First-principles data

In the lab, Ga2O3 (C2/m) shows a band gap of 4.7 eV (β). When beta-Ga₂O₃ is calculated with HSE06 hybrid DFT, the computed band-gap energy is 4.2 eV.

We ran EAM (force field) on tetragonal Pd₄PtAg₄ (I4/mmm) (-2% [001] uniaxial strain) (remark: without LO-TO splitting) and found that its highest phonon wavenumber at q = 0 (without LO–TO splitting) is 177 cm-1.

We ran r2SCAN meta-GGA on monoclinic Fr₂CuAgS₃O (Cm) and found that its frequency of the highest optical mode at Γ in the computed cell is 541.8 cm-1.

When SrMgS2O8 (R-3) is calculated with HISS, the second-order elastic constant C33 is 73.83 GPa, the second-order elastic constant C44 is 39.81 GPa, the νH is 0.232, the speed of sound (longitudinal, polycrystalline) is 5.537 km/s, the vt (polycrystal) is 3.269 km/s and the Debye temperature ΘD from the average sound velocity is 474.0 K.